Task: estimate the r²SCAN result for HfCuZn₁₁ (C2/m, monoclinic).
Answer: formation enthalpy -0.13 eV/atom

Task: estimate the r²SCAN result for Ba2NiPtN (P4/mmm).
Answer: spectral reflectance R(λ) at 450 nm 41 %, spectral reflectance R(λ) at 550 nm 42 %, spectral reflectance R(λ) at 633 nm 42 % and spectral reflectance R(λ) at 650 nm 42 %

Q: What does r²SCAN give for Ca₂NiPd₃Ge₄ (P-4m2, tetragonal) (remark: metallic, and in good metals electrons carry most of the heat)?
A: The bulk-to-shear modulus ratio is 3.65, the P-wave velocity V_P is 4.48 km/s, the transverse elastic wave velocity v_t is 2.01 km/s, the average sound velocity is 2.26 km/s, the T_Debye is 256 K and the κ_ph,min is 0.68 W m⁻¹ K⁻¹.

Task: estimate the r²SCAN result for Ti₄AuSiC₂ (P-6m2, hexagonal).
Answer: spectral reflectance R(λ) at 450 nm 45 %, spectral reflectance R(λ) at 550 nm 51 %, spectral reflectance R(λ) at 633 nm 48 % and spectral reflectance R(λ) at 650 nm 50 %

Task: estimate the r²SCAN result for Pd3Sn2Sb (Cmcm).
Answer: optical absorption per unit volume of a small spherical particle in water between 400 and 700 nm 20 μm²/μm³ and optical absorption per unit volume of a small spherical particle in water between 700 and 1350 nm 5.1 μm²/μm³

Task: estimate the r²SCAN result for BaPtSn₂ (Cmcm, orthorhombic).
Answer: Fermi-level DOS including spin-orbit effects 0.38 per eV per atom

Task: estimate the r²SCAN result for YAg(SeO₄)₂ (R-3, rhombohedral).
Answer: average net Bader charge per Ag atom 0.78 e, average net Bader charge per Y atom 2.37 e, average net Bader charge per Se atom 2.99 e and average net Bader charge per O atom -1.14 e

Task: estimate the r²SCAN result for Na₂Sc₂PaS₆ (C2/m, monoclinic).
Answer: distance between the nearest scandium and sulfur atoms 2.60 Å, distance between the nearest protactinium and sulfur atoms 2.71 Å and distance between the nearest sodium and sulfur atoms 2.86 Å

Q: What does r²SCAN give for Zr₅Ga₃O (P6₃/mcm, hexagonal)?
A: The maximum ρλ over the transport axes is 34.1 ×10⁻¹⁶ Ω m².

Task: estimate the r2SCAN+rVV10 result for Ba₂AlNpTe₅ (Cmc2₁, orthorhombic).
Answer: ⟨V_Bader⟩(Ba) 28.5 Å^3, ⟨V_Bader⟩(Al) 9.1 Å^3, ⟨V_Bader⟩(Np) 23.9 Å^3 and ⟨V_Bader⟩(Te) 47.1 Å^3

Q: What does r²SCAN give for YFeGa (C2/m, monoclinic)?
A: The maximum ρλ over the transport axes is 26.5 ×10⁻¹⁶ Ω m² and the transport spin polarization is 35 %.

Task: estimate the r2SCAN+rVV10 result for BaCeBr6 (Cc).
Answer: VBM-referenced center of mass of the occupied Br 4p partial DOS -1.20 eV

Q: What does r²SCAN give for HfAlB₄ (Immm, orthorhombic)?
A: The spectral reflectance R(λ) at 450 nm is 47 %, the spectral reflectance R(λ) at 550 nm is 49 %, the spectral reflectance R(λ) at 633 nm is 49 % and the spectral reflectance R(λ) at 650 nm is 49 %.

Task: estimate the r²SCAN result for Zr6NS (R32).
Answer: spectral reflectance R(λ) at 450 nm 50 %, spectral reflectance R(λ) at 550 nm 51 %, spectral reflectance R(λ) at 633 nm 51 % and spectral reflectance R(λ) at 650 nm 52 %

Task: estimate the r²SCAN result for CaGeN₂ (Pna2₁, orthorhombic).
Answer: shear modulus 54.0 GPa, Young's modulus (Y) 139 GPa, Poisson ratio 0.28, mass density 4.31 g/cm3, modulus of hydrostatic compression 78.7 GPa and universal anisotropy index (5G_V/G_R + K_V/K_R − 6) 3.9

Q: What does r2SCAN+U give for BaTmFe₄O₇ (P2₁, monoclinic)?
A: The average net Bader charge per Ba atom is 1.58 e, the average net Bader charge per Tm atom is 2.22 e, the average net Bader charge per Fe atom is 1.45 e and the average net Bader charge per O atom is -1.37 e.

Task: estimate the r2SCAN+rVV10 result for MnSn₄Se₅ (I4, tetragonal).
Answer: effective mass of holes in the a–b plane 0.29 mₑ and m_h* along c 0.24 mₑ

Task: estimate the r²SCAN result for ZrRuB₄ (Cmmm, orthorhombic).
Answer: formation enthalpy -0.66 eV/atom

Task: estimate the r2SCAN+rVV10 result for La2MgBi5 (Cmmm).
Answer: principal component of the electric field gradient at the lanthanum site 0.92 ×10²¹ V/m², asymmetry parameter η of the La EFG tensor 0.98, La quadrupolar coupling magnitude 4.60 MHz, position of the highest-frequency peak in the lanthanum NQR spectrum 0.883 MHz, principal component of the electric field gradient at the magnesium site 0.71 ×10²¹ V/m² and asymmetry parameter η of the Mg EFG tensor 0.94

Q: What does r2SCAN+SOC give for Ti6CoNi (I4/mmm)?
A: The orbital moment per Co atom (M ∥ c) is 0.040 μB, the orbital moment per Ni atom (M ∥ c) is 0.004 μB, the orbital magnetic moment of cobalt with spins along the a axis is 0.040 μB and the orbital magnetic moment of nickel with spins along the a axis is 0.019 μB.

Q: What does r²SCAN give for V₇Ga₃H₂ (Cmmm, orthorhombic)?
A: The unscreened free-carrier plasma energy ħω_p is 2.86 eV, the smallest eigenvalue of the unscreened plasma frequency tensor is 2.33 eV, the first (lowest) plasmon energy is 19.65 eV, the localized surface plasmon resonance quality factor −ε_1/ε_2 at 633 nm is 0.10, the solar-weighted absorptance of an optically thick sample is 40 % and the visible transmittance T_vis at a film thickness of 10 nm is 20 %.

Q: What does r2SCAN+U give for BaAlUO5 (C2/c)?
A: The computed smallest direct gap is 2.63 eV and the bandgap calculated with spin–orbit coupling (SOC) is 2.25 eV.

Task: estimate the r²SCAN result for La₂CuZn₁₆ (R3m, rhombohedral).
Answer: DOS(E_F) 0.31 per eV per atom

Q: What does r2SCAN+rVV10 shifted to the HSE06 gap give for C17H15BrN2O3 (P-1)?
A: The n(0) is 1.75, the high-frequency dielectric constant ε_∞ is 3.07, the refractive index n (λ = 589 nm) is 1.80, the optical birefringence (λ → ∞) is 0.228, the birefringence Δn at 589 nm is 0.256 and the Abbe coefficient is 24.

Task: estimate the r²SCAN result for Zr3Rh9Sn3Si2 (P-62m).
Answer: V/N 16.2 A^3/atom

Task: estimate the r2SCAN+rVV10 result for In₃SnI₅ (P2₁/c, monoclinic).
Answer: V/N 37.4 A^3/atom

Task: estimate the r²SCAN result for Hf2Pd5Pt (Pbam).
Answer: V/N 15.8 A^3/atom

Q: What does HSE give for Rb₃CaF₆ (P-1, triclinic)?
A: The computed smallest direct gap is 2.57 eV.

Q: What does r²SCAN give for LaMg₃Pd₂ (P6/mmm, hexagonal)?
A: The magnetic moment is 0.08 Bohr magnetons per atom.

Q: What does r²SCAN give for Sc₂MgIn (Pmmm, orthorhombic)?
A: The scandium 3d density of states at the Fermi energy per eV per scandium atom is 1.10, the indium 5s density of states at the Fermi energy per eV per indium atom is 0.016 and the indium 5p density of states at the Fermi energy per eV per indium atom is 0.34.

Task: estimate the r²SCAN result for Zr4Pt2In5 (P2/m).
Answer: optical absorption per unit volume of a small spherical particle in water between 400 and 700 nm 13 μm²/μm³ and optical absorption per unit volume of a small spherical particle in water between 700 and 1350 nm 4.4 μm²/μm³

Q: What does r²SCAN give for Pd₁₂Pt₃In (P4/mmm, tetragonal)?
A: The bandgap calculated with spin–orbit coupling (SOC) is 0.00 eV.